compound & symmetry & system & theory & remark & result \\
\hline
NO⁺ + Fe(CO)$_2$ + 2e⁻ fragmentation channel of gas-phase Fe(CO)$_2$(NO) under electron impact & - & - & ωB97M-V//ωB97X-D3(BJ) & not checked against measurements; the double hybrid and the other functionals disagree; spin-contaminated & thermochemical threshold energy at 0 K 11.28 eV \\
BaCd$_2$ & Imma & r2SCAN structure, axes a < b < c & HSE06 + Boltzmann transport with a constant mean free path & not checked against measurements & transverse orbital magnetoresistance Δρ/ρ (averaged over three axes, with field times mean free path at 100 T nm) 4.7 %; transverse orbital magnetoresistance Δρ/ρ (averaged over three axes, with field times mean free path at 1000 T nm) 89 %; longitudinal orbital magnetoresistance Δρ/ρ (averaged over three axes, with field times mean free path at 100 T nm) 2.3 %; longitudinal orbital magnetoresistance Δρ/ρ (averaged over three axes, with field times mean free path at 1000 T nm) 28 % \\
reaction Ru(Me-amd)2(CO)2* + O* → Ru(CH3NC(CH2)NCH3)(Me-amd)(CO)2* + OH* on Ru(10-11) & - & Me-amd: N,N'-dimethylacetamidinate & optB88-vdW//rev-vdW-DF2 & this method puts whole depositions too far uphill & reaction energy (each species adsorbed separately) 0.23 eV \\
a-Si$_3$N$_4$ with 4.3 NH$_2$/nm² and 4.3 NH/nm² & - & RuO4 adsorbed on a full inhibitor layer of hexafluoroacetylacetone (enol) (bound by Hhfac + NH2* → C5HO2F6* + NH3; 1.7 per nm²), 1.16 nm² cell, gas at 10 Pa & transition-state theory on rev-vdW-DF2//r²SCAN+rVV10 & not checked against measurements; one patch of a glass that a learned potential made; the slab has a lower form; with estimated vibrations & log10 of the equilibrium fractional coverage by the intact molecule, ignoring reactions (250 °C) -8.8 \\
N on Mo's site in free-standing monolayer MoSi2N4 & - & - & dielectric-dependent range-separated hybrid r²SCAN & such values missed their lab check & transition level above valence band (-1/-2) 2.68 eV; transition level below conduction band (-1/-2) 0.17 eV; transition level relative to the vacuum level (-1/-2) -3.35 eV \\
vacuum-separated Hf$_{0.5}$Zr$_{0.5}$O$_2$ (100) slab containing 6 cation planes and constructed from the non-centrosymmetric orthorhombic structure (space group Pca2_1) & - & polar axis c, Hf and Zr in alternate planes, with 2 H2O taken up on each face per 26 Å² cell & r²SCAN+rVV10 & not checked against measurements & polar displacement in the film's middle as a share of the bulk's (along the bulk's direction) 99 %; polar displacement of the cations relative to the anions in the film's middle (in-plane magnitude) 0.285 Å; polar displacement of the cations relative to the anions in the film's middle (toward the positive face) 0.006 Å \\
C & Fd-3m & interstitial As, charge +1, 2 unpaired electrons, no free-carrier scattering, 1e20 defects/cm³ & PBEsol (partly with r²SCAN force constants) + T-matrix and Boltzmann transport & the same calculation in r2SCAN missed its lab check on dopants that give free carriers; leaves out scattering by the defect's spin or reorientation; from a small supercell, whose images affect the defect strongly & lattice thermal conductivity at 200 K 639 W/(m K); lattice thermal conductivity at 400 K 359 W/(m K); lattice thermal conductivity at 600 K 328 W/(m K) \\
InP(110) surface without adsorbates & - & reaction MoO2Cl2 → MoO2Cl* + Cl* (dissociative adsorption), 1.47 nm² cell & r²SCAN+rVV10 & - & Bader charge of the reacting In atom at the transition state 1.08 e; Bader charge of the reacting P atom at the transition state -0.91 e; Bader charge of the reacting Mo atom at the transition state 2.25 e; Bader charge of the reacting Cl atom at the transition state -0.64 e \\
SiO$_2$-capped Si$_{0.75}$Ge$_{0.25}$(001) pseudomorphically strained to silicon & - & Si atom (bonded to 3 O at 1.63 to 1.64 Å and 1 Si at 2.27 Å; 1.1 Å from the defect's centre; 0.3 Å into the Si0.75Ge0.25 from the interface) at a regular Si-Si bond (charge 0; 1.4 Å into the Si0.75Ge0.25 from the interface) in a stack & PBEsol ΔSCF on HSE06 geometries & atoms' shifts narrowly missed their lab check; one small model of the interface; the alloy is an ordered stand-in; atoms move off their sites; the frozen core made Si's shifts 12% too large in test molecules & core-level Si 2p binding-energy shift (relative to the same atom without the defect) 1.04 eV; initial-state part of the Si 2p shift (relative to the same atom without the defect) 0.59 eV; final-state (screening) part of the Si 2p shift (relative to the same atom without the defect) 0.45 eV \\
hydrogen at a coherent Σ3 (111)[1$\bar{1}$0] twin boundary in face-centered cubic rhodium & - & interstitial, 1.33 solute atoms per nm² & r²SCAN + Landauer transport & this method missed its lab check on pure metals' clean boundaries; the solute hardly binds there; the solute's site lies off the boundary plane; may not be converged & specific resistance added to the clean boundary's 0.0041 fΩ m²; specific resistance 0.0777 fΩ m²; mean electron reflection probability 14.7 %; Landauer conductance per area 1.889 ×10¹⁵ S/m² \\
clean C54-TiSi$_2$(001) slab & - & F atom (bonded to Si, and to Ti of the surface; one of 2 alike) of intact adsorbed SiF4, coverage 0.64 per nm² & RPBE ΔSCF on r²SCAN+rVV10 geometries & its lab check passed, but had no case like this; the thin slab distorts; the surface is metastable, as it has a lower form; a bond of the surface opens & core-level F 1s binding energy (from the Fermi level, calibrated to one measured line) 685.65 eV \\
CoAl & Pm-3m & free-standing 1.06 nm diameter [111] nanowire, 38 atoms per repeat, as Al19Co19, 300 K, current along the wire & RPBE on rescaled PBEsol geometries & not checked against measurements & ballistic conductance (Fermi level shifted by -0.2 eV) 8.36 G₀; ballistic conductance (Fermi level shifted by -0.1 eV) 6.52 G₀; ballistic conductance (Fermi level shifted by +0.1 eV) 5.48 G₀; ballistic conductance (Fermi level shifted by +0.2 eV) 6.73 G₀ \\
the reaction SiClF* → SiCl* + F* on Ni/Si-terminated NiSi(111) & - & - & RPBE//rev-vdW-DF2 & not checked against measurements & reaction energy (each species adsorbed separately) -0.73 eV \\
gaseous WCp(CO)⁺ & - & triplet, cation of: carbonyl(cyclopentadienyl)tungsten & B2GP-PLYP-D3(BJ)//ωB97X-D3(BJ) & the singlet is spin-contaminated, so the true gap is probably about twice this & electronic energy of the singlet relative to the triplet 0.31 eV \\
amorphous In-Ga-Zn oxide (In:Ga:Zn = 5:1:6) & - & Zn atom (neighbours O at 1.95, 1.96 and 2.06 Å; H at 1.69 Å; nearest metal Zn at 2.74 Å; 1.69 Å from the defect) at an O vacancy holding one H (charge +1; as H on metal; the missing O was bonded to 2 In and 2 Zn; nearest metals Zn at 2.2 Å, In at 2.2 Å, Zn at 2.6 Å, Zn at 2.6 Å and In at 2.7 Å) & LAK on r²SCAN geometries & such values missed their lab check; a learned potential made the glass; the sign means little, as η is near 1 & quadrupole coupling C_Q of ⁶⁷Zn 12.8 MHz; field-gradient asymmetry η 0.85 \\
isolated Cu adatom on Co(0001) whose top layer contains Sb at a fraction of 1/4 & - & - & RPBE & the same calculation in r2SCAN+rVV10 missed its lab check on metal adatoms; the added element's arrangement is assumed & adsorption energy from the free atom (negative if bound) -2.185 eV \\